Calculated properties

## YScAs2 in R-3m
DFT-r2SCAN results
shortest Sc–As bond length: 2.77 Å
shortest Y–As bond length: 2.88 Å

## CaNiCuGa2 in I-4m2
DFT-r2SCAN results
shortest Cu–Ga bond length: 2.39 Å
shortest Ni–Ga bond length: 2.39 Å
shortest Ca–Ni bond length: 3.23 Å

## intermetallic CaNi5 in P6/mmm
DFT-r2SCAN results
closest Ni–Ni contact distance: 2.40 Å
shortest Ca–Ni bond length: 2.82 Å

## intermetallic Ta4In in C2/m
DFT-r2SCAN results
closest Ta–Ta contact distance: 2.74 Å
closest In–In contact distance: 2.89 Å

## intermetallic YMg3Ag in P21/m
DFT-r2SCAN results
shortest Mg–Ag bond length: 2.78 Å
shortest Y–Ag bond length: 3.04 Å

## intermetallic Hf2AuZn6 in P-3m1
DFT-r2SCAN results
closest Zn–Zn contact distance: 2.50 Å
shortest Au–Zn bond length: 2.55 Å
shortest Hf–Zn bond length: 2.97 Å

## C32H30N4O4 in P-1
r2SCAN+rVV10 results
shortest H–O bond length: 0.98 Å
shortest C–H bond length: 1.08 Å
shortest C–N bond length: 1.33 Å
closest C–C contact distance: 1.38 Å
shortest C–O bond length: 1.42 Å

## intermetallic Ba4Ga2Al3 in C2/m
DFT-r2SCAN results
shortest Ga–Al bond length: 2.67 Å
closest Al–Al contact distance: 2.72 Å
shortest Ba–Ga bond length: 3.43 Å

## Na2CaMnAl2(PO4)2(OH)2F4 in P-1
r2SCAN+U results
shortest H–O bond length: 0.98 Å
shortest P–O bond length: 1.53 Å
shortest Al–F bond length: 1.85 Å
shortest Mn–O bond length: 2.16 Å
shortest Ca–F bond length: 2.28 Å
shortest Na–F bond length: 2.30 Å

## lead technetium fluoride (PbTcF6) in C2/m
DFT-r2SCAN results
shortest Tc–F bond length: 1.94 Å
shortest Pb–F bond length: 2.45 Å

## Hf4Nb2C3S3 in C2/c
DFT-r2SCAN results
shortest Nb–C bond length: 2.24 Å
shortest Hf–C bond length: 2.26 Å
shortest Hf–S bond length: 2.63 Å

## Cs4AtCl3 in Cmmm
r2SCAN+rVV10 results
shortest Cs–Cl bond length: 3.41 Å
shortest Cs–At bond length: 3.75 Å

## copper beryllium tin telluride (Cu2BeSnTe4) in I-4
r2SCAN+rVV10 results
shortest Be–Te bond length: 2.46 Å
shortest Cu–Te bond length: 2.56 Å
shortest Sn–Te bond length: 2.78 Å

## K2GeTeS2 in C2/m
r2SCAN+rVV10 results
shortest Ge–S bond length: 2.16 Å
shortest Ge–Te bond length: 2.52 Å
shortest K–S bond length: 3.09 Å

## intermetallic CoRh6Pt in C2/m
DFT-r2SCAN results
closest Rh–Rh contact distance: 2.62 Å
shortest Co–Rh bond length: 2.63 Å
shortest Rh–Pt bond length: 2.69 Å

## Ag2MnAlTe4 in I-4
r2SCAN+rVV10 results
shortest Al–Te bond length: 2.62 Å
shortest Mn–Te bond length: 2.67 Å
shortest Ag–Te bond length: 2.75 Å

## Li4Co3O7 in P-1
r2SCAN+U results
shortest Co–O bond length: 1.83 Å
shortest Li–O bond length: 1.98 Å

## RbLu(SeO3)2 in P63mc
DFT-r2SCAN results
shortest Se–O bond length: 1.69 Å
shortest Lu–O bond length: 2.18 Å
shortest Rb–O bond length: 3.07 Å

## manganese chromium selenide (Mn2CrSe4) in P-1
DFT-r2SCAN results
shortest Mn–Se bond length: 2.49 Å
shortest Cr–Se bond length: 2.53 Å

## intermetallic NbNi2Zn in Fm-3m
DFT-r2SCAN results
shortest Nb–Ni bond length: 2.56 Å
shortest Ni–Zn bond length: 2.56 Å

## PdN2F3 in C2/m
r2SCAN+rVV10 results
closest N–N contact distance: 1.09 Å
shortest Pd–F bond length: 1.87 Å

## francium rubidium scandium chloride (Fr2RbScCl6) in Fm-3m
r2SCAN+rVV10 results
shortest Sc–Cl bond length: 2.48 Å
shortest Rb–Cl bond length: 3.05 Å
shortest Fr–Cl bond length: 3.92 Å

## intermetallic Mg5TaPt6 in Cmmm
DFT-r2SCAN results
shortest Mg–Pt bond length: 2.67 Å
shortest Ta–Pt bond length: 2.68 Å

## intermetallic TiRhGa in P-62m
DFT-r2SCAN results
shortest Rh–Ga bond length: 2.56 Å
shortest Ti–Rh bond length: 2.70 Å